Calculated properties

Compound  Method  Remark  Result
F adatom on Ru(10-10)  transition-state theory on PBEsol  the same calculation in r2SCAN+rVV10 missed its lab check on barriers  rate per path of hopping in the second easiest direction (25 °C) 200 s⁻¹; rate per path of hopping in the second easiest direction (100 °C) 27000 s⁻¹; rate per path of hopping in the second easiest direction (250 °C) 7.2e+06 s⁻¹; rate per path of hopping in the second easiest direction (400 °C) 1.6e+08 s⁻¹
single Cr adatom on uncoated NiAl(110)  transition-state theory on rev-vdW-DF2 with r²SCAN+rVV10's prefactor  the same calculation in r2SCAN+rVV10 missed its lab check on barriers  rate per path of hopping in the second easiest direction (25 °C) 450000 s⁻¹; rate per path of hopping in the second easiest direction (100 °C) 9.8e+06 s⁻¹; rate per path of hopping in the second easiest direction (250 °C) 3.3e+08 s⁻¹; rate per path of hopping in the second easiest direction (400 °C) 2.3e+09 s⁻¹
Na adatom on W(100)  transition-state theory on PBEsol with r²SCAN+rVV10's prefactor  the same calculation in r2SCAN+rVV10 missed its lab check on barriers; only a scale, as the barrier is under 3 kT  rate per path of hopping in the second easiest direction (400 °C) 1.2e+11 s⁻¹
a single Pd adatom on bare AlN(10-10)  transition-state theory on rev-vdW-DF2 with r²SCAN+rVV10's prefactor  the same calculation in r2SCAN+rVV10 missed its lab check on barriers  rate per path of hopping in the second easiest direction (25 °C) 0.074 s⁻¹; rate per path of hopping in the second easiest direction (100 °C) 39 s⁻¹; rate per path of hopping in the second easiest direction (250 °C) 48000 s⁻¹; rate per path of hopping in the second easiest direction (400 °C) 2.5e+06 s⁻¹